DFT results

Crystal & Case & Method & Remark & Result \\
\hline
hydroxylated m-HfO$_2$($\bar{1}$11) with terminal and bridging OH coverages of 2.3 and 2.3 nm⁻² & N atom (bonded to H, and to O and 2 Hf of the surface) of intact adsorbed NH, at a coverage of 0.76/nm² & r2SCAN ΔSCF on r2SCAN+rVV10 geometries & not checked against measurements & core-level N 1s binding-energy shift (relative to N bonded to 3 H in gaseous NH3) -1.08 eV; initial-state part of the N 1s shift (relative to N bonded to 3 H in gaseous NH3) 2.05 eV; final-state (screening) part of the N 1s shift (relative to N bonded to 3 H in gaseous NH3) -3.13 eV \\
β-Si3N4(0001) with 6.0 OH and 6.0 NH per nm² & N atom (in C8H25N4Zr; bonded to H, 2 C and Zr) of reacted Zr(NMe2)4 (turned into C8H25N4Zr (with H from the slab, on O)), coverage 0.67 per nm² & r2SCAN ΔSCF on r2SCAN+rVV10 geometries & not checked against measurements; the surface is metastable, as it has a lower form; other products may be lower & core-level N 1s binding-energy shift (relative to N bonded to 2 C and Zr in gaseous Zr(NMe2)4) 3.00 eV; initial-state part of the N 1s shift (relative to N bonded to 2 C and Zr in gaseous Zr(NMe2)4) 3.27 eV; final-state (screening) part of the N 1s shift (relative to N bonded to 2 C and Zr in gaseous Zr(NMe2)4) -0.27 eV \\
H-covered Ru(0001) (θ = 1 ML, fcc sites) & N atom (in C8H23N2Si; bonded to H, 2 C and Si) of reacted SiH2(NEt2)2 (turned into C8H23N2Si (with H from the slab, on Ru)), at a coverage of 0.63/nm² & r2SCAN ΔSCF on r2SCAN+rVV10 geometries & not checked against measurements; other products may be lower & core-level N 1s binding-energy shift (relative to N bonded to 2 C and Si in gaseous SiH2(NEt2)2, after adding the adsorbate-free surface's work function) 2.35 eV; initial-state part of the N 1s shift (relative to N bonded to 2 C and Si in gaseous SiH2(NEt2)2, after adding the adsorbate-free surface's work function) 4.22 eV; final-state (screening) part of the N 1s shift (relative to N bonded to 2 C and Si in gaseous SiH2(NEt2)2, after adding the adsorbate-free surface's work function) -1.87 eV \\
hydroxylated monoclinic ZrO$_2$(001) surface (7.5 bridging OH/nm²) & N atom (in C12H29N3Ta; bonded to C and Ta) of the adsorbed product of the step O-H* + Ta(NtBu)(NEt2)3 → O-Ta(NtBu)(NEt2)2* + HNEt2, at a coverage of 0.93/nm² & PBEsol ΔSCF on r2SCAN+rVV10 geometries & not checked against measurements; the product may have lower forms & core-level N 1s binding-energy shift (relative to N bonded to C and Ta in gaseous Ta(NtBu)(NEt2)3) -0.30 eV \\
Si$_3$N$_4$ on (001)-oriented Si & N atom (bonded to 3 Si at 1.74 to 1.80 Å; 3.4 Å from the defect's centre; 2.5 Å into the amorphous Si3N4 from the interface) at an N vacancy (charge -1; 3.2 Å into the amorphous Si3N4 from the interface) in a stack & PBEsol ΔSCF on HSE06 geometries & atoms' shifts narrowly missed their lab check; one small model of the interface & core-level N 1s binding-energy shift (relative to the mean line inside the amorphous Si3N4 without the defect) -0.98 eV; initial-state part of the N 1s shift (relative to the mean line inside the amorphous Si3N4 without the defect) -0.72 eV; final-state (screening) part of the N 1s shift (relative to the mean line inside the amorphous Si3N4 without the defect) -0.26 eV \\
Al$_{0.25}$Ga$_{0.75}$N capped with Si$_3$N$_4$ on its polar surfaces & N atom (bonded to 1 N at 1.52 Å, 2 Si at 1.90 to 1.92 Å and 1 Ga at 2.13 Å; 0.0 Å from the defect's centre; 1.4 Å into the amorphous Si3N4 from the interface at the metal face (0001) of Al0.25Ga0.75N) at an N dangling bond (backed by two Si and one Ga) (charge +1; 1.4 Å into the amorphous Si3N4 from the interface at the metal face (0001) of Al0.25Ga0.75N) in a stack & PBEsol ΔSCF on HSE06 geometries & atoms' shifts narrowly missed their lab check; one small model of the interface; includes this model's interface dipole & core-level N 1s binding-energy shift (relative to the mean line inside the Al0.25Ga0.75N without the defect) 2.49 eV; initial-state part of the N 1s shift (relative to the mean line inside the Al0.25Ga0.75N without the defect) 2.37 eV; final-state (screening) part of the N 1s shift (relative to the mean line inside the Al0.25Ga0.75N without the defect) 0.12 eV \\